Computed values

MgAg7 [Fm-3m] by revTPSS → energy of formation -0.07 eV/atom